Computed values

UCoAl [P6̄2m], (112̄1) surface
functional: r2SCAN
remark: on the UCo side of (11−21)
barrier to splitting gaseous H2O in r2SCAN: 0.00 eV

Mg₂Pt₅Ge [Cmmm], (221) surface
functional: r2SCAN
remark: on (221), with the saddle 0.03 eV below the gas
barrier to splitting gaseous H2O in r2SCAN: 0.00 eV

Ta₂Nb₂Ru [R3̄m], (112̄0) surface
functional: r2SCAN
remark: on (11−20), with the saddle 0.54 eV below the gas
barrier to splitting gaseous H2O in r2SCAN: 0.00 eV

Nb2Co3Ge [P63/mmc], (11-22) surface
functional: r2SCAN
remark: on (11−22), with the saddle 0.54 eV below the gas
barrier to splitting gaseous H2O in r2SCAN: 0.00 eV

RuBe₃ [I4/mmm], (112) surface
functional: r2SCAN
remark: on (112), with the saddle 0.24 eV below the gas
barrier to splitting gaseous H2O in r2SCAN: 0.00 eV

Cu7Ag [Pmmm], (110) surface
functional: r2SCAN
remark: on (110), O next to Cu, H to Ag and Cu
barrier to splitting gaseous H2O in r2SCAN: 0.81 eV
barrier to splitting adsorbed H2O in r2SCAN: 1.13 eV
transition-state energy for splitting H2O in r2SCAN: 0.809 eV

La₄GeAsTe₂ [P2/m], (101̄) surface
functional: r2SCAN
remark: on the La2GeTe side of (10−1), with the saddle 0.33 eV below the gas
barrier to splitting gaseous H2O in r2SCAN: 0.00 eV

Li3Pb [Fm-3m], (111) surface
functional: r2SCAN
remark: on (111), with the saddle 0.42 eV below the gas
barrier to splitting gaseous H2O in r2SCAN: 0.00 eV

TiTaSi [Fmmm], (111) surface
functional: r2SCAN
remark: on (111), with the saddle 0.85 eV below the gas
barrier to splitting gaseous H2O in r2SCAN: 0.00 eV

YMoO3 [Pnma], (121) surface
functional: the study of a molecule's splitting in DFT (r2SCAN, on a path from the gas that only a learned potential relaxed)
remark: on (121)
barrier to splitting gaseous H2O in r2SCAN: 0.00 eV

HfVW [Imma], (121) surface
functional: r2SCAN
remark: on (121), with the saddle 0.92 eV below the gas
barrier to splitting gaseous H2O in r2SCAN: 0.00 eV

ScCoSi₃ [Cmmm], (131) surface
functional: r2SCAN
remark: on (131), with the saddle 0.39 eV below the gas
barrier to splitting gaseous H2O in r2SCAN: 0.00 eV

hcp Sc [P6₃/mmc], (0001) surface
functional: r2SCAN
remark: on (0001), with the saddle 0.66 eV below the gas
barrier to splitting gaseous H2O in r2SCAN: 0.00 eV

Y5AsTe4 [I4/mmm], (110) surface
functional: r2SCAN
remark: on (110), with the saddle 0.07 eV below the gas
barrier to splitting gaseous H2O in r2SCAN: 0.00 eV

ZrCu₂Zn [Fm3̄m], (110) surface
functional: r2SCAN
remark: on (110), with the saddle 0.73 eV below the gas
barrier to splitting gaseous H2O in r2SCAN: 0.00 eV

LuNiRu [Imma], (011) surface
functional: r2SCAN
remark: on (011), with the saddle 0.93 eV below the gas
barrier to splitting gaseous H2O in r2SCAN: 0.00 eV

FeIr₃Al₄ [P4/mmm], (110) surface
functional: r2SCAN
remark: on (110), with the saddle 0.10 eV below the gas
barrier to splitting gaseous H2O in r2SCAN: 0.00 eV

HfZr4N [C2/c], (100) surface
functional: r2SCAN
remark: on (100), with the saddle 1.15 eV below the gas
barrier to splitting gaseous H2O in r2SCAN: 0.00 eV

Zr4PtGa [P4/mcc], (211) surface
functional: the study of a molecule's splitting in DFT (r2SCAN, on a path from the gas that only a learned potential relaxed)
remark: on (211)
barrier to splitting gaseous H2O in r2SCAN: 0.00 eV

CuBe3S4 [I-42m], (102) surface
functional: r2SCAN
remark: on (102), with the saddle 0.38 eV below the gas
barrier to splitting gaseous H2O in r2SCAN: 0.00 eV

CrB-type YCo, (010) surface
functional: the study of a molecule's splitting in DFT (r2SCAN, on a path from the gas that only a learned potential relaxed)
remark: on (010)
barrier to splitting gaseous H2O in r2SCAN: 0.00 eV

Mo₂CoB₂ [Immm], (112) surface
functional: r2SCAN
remark: on (112), with the saddle 0.21 eV below the gas
barrier to splitting gaseous H2O in r2SCAN: 0.00 eV

TiTaN [P3m1], (011̄1) surface
functional: r2SCAN
remark: on the TaN side of (01−11), with the saddle 0.64 eV below the gas
barrier to splitting gaseous H2O in r2SCAN: 0.00 eV

Sc₃Hf₅N₈ [R3̄m], (011̄2) surface
functional: r2SCAN
remark: on the ScHf3N4 side of (01−12), with the saddle 0.51 eV below the gas
barrier to splitting gaseous H2O in r2SCAN: 0.00 eV

BaAuAl₂Ge [I4mm], (001) surface
functional: r2SCAN
remark: on the first side of (001), with the saddle 0.31 eV below the gas
barrier to splitting gaseous H2O in r2SCAN: 0.00 eV

Tc3Ni [P63/mmc], (10-10) surface
functional: r2SCAN
remark: on (10−10), with the saddle 0.16 eV below the gas
barrier to splitting gaseous H2O in r2SCAN: 0.00 eV

HfPd₅Si [P4/mmm], (112) surface
functional: r2SCAN
remark: on (112), with the saddle 0.68 eV below the gas
barrier to splitting gaseous H2O in r2SCAN: 0.00 eV

Hf₇N₈ [P1̄], (212) surface
functional: r2SCAN
remark: on (212), with the saddle 0.85 eV below the gas
barrier to splitting gaseous H2O in r2SCAN: 0.00 eV

Hf₂Te [C2/m], (001) surface
functional: r2SCAN
remark: on (001), with the saddle 0.32 eV below the gas
barrier to splitting gaseous H2O in r2SCAN: 0.00 eV

CuGe₂As₃ [Cc], (101) surface
functional: r2SCAN
remark: on the second side of (101), with the saddle 0.16 eV below the gas
barrier to splitting gaseous H2O in r2SCAN: 0.00 eV

C15 MgCu₂, (111) surface
functional: r2SCAN
remark: on the Mg side of (111), with the saddle 0.19 eV below the gas
barrier to splitting gaseous H2O in r2SCAN: 0.00 eV

NpRuGa2 [Cmcm], (112) surface
functional: r2SCAN
remark: on (112), with the saddle 0.32 eV below the gas
barrier to splitting gaseous H2O in r2SCAN: 0.00 eV